Calculated properties

* Th2SiN2 (space group I4/mmm): r²SCAN heat of formation -1.30 eV/atom
* ClF13Sr7 (space group No. 143): r²SCAN heat of formation -4.11 eV/atom
* MgHgIn (space group Pnma): r²SCAN heat of formation -0.12 eV/atom
* Ba2BiMgO6 (space group No. 225): r²SCAN heat of formation -2.18 eV/atom
* As3Cl2LiO4 (space group No. 7): r2SCAN+rVV10 heat of formation -1.39 eV/atom
* V3B4 (space group P-4m2): r²SCAN heat of formation -0.88 eV/atom; vs measured: V3B4 (Immm): formation enthalpy = -486.6 kJ/mol (298 K)
* Ag2BiS4Sb (space group No. 74): r2SCAN+D4 heat of formation -0.27 eV/atom
* H6LaOs (space group No. 166): r²SCAN heat of formation -0.25 eV/atom
* CaClF3Pb (space group No. 129): vdW-DF3-opt2 heat of formation -3.04 eV/atom
* Zr3Cd2 (space group I4/mmm): r²SCAN heat of formation -0.14 eV/atom
* NaBa2Cu3As3 (space group P-62m): r²SCAN heat of formation -0.72 eV/atom
* BaPtSr (space group No. 62), no spin: r²SCAN heat of formation -0.69 eV/atom
* AsBrTh (space group No. 59): r2SCAN+rVV10 heat of formation -1.55 eV/atom
* B3O6Sb (space group No. 5): r²SCAN heat of formation -2.29 eV/atom
* sodium tetratitanate (space group No. 12): r²SCAN heat of formation -3.07 eV/atom
* IrSn (space group P213): GGA-PBEsol heat of formation -0.09 eV/atom
* Rb2SnZn (space group No. 63): HSE heat of formation -0.18 eV/atom
* Co2Fe3Th (space group No. 191): r²SCAN heat of formation -0.04 eV/atom
* O4Pt2Ra (space group No. 88): r²SCAN heat of formation -1.34 eV/atom
* SrAlSiH (space group P3m1): r²SCAN heat of formation -0.53 eV/atom
* AuCu5I6 (space group No. 21): optB86b-vdW heat of formation -0.07 eV/atom
* BaIO (space group No. 166): r²SCAN heat of formation -2.13 eV/atom
* CdGaSbSe (space group No. 160): r2SCAN+rVV10 heat of formation -0.45 eV/atom
* S2SeTi2 (space group No. 12): r²SCAN heat of formation -1.51 eV/atom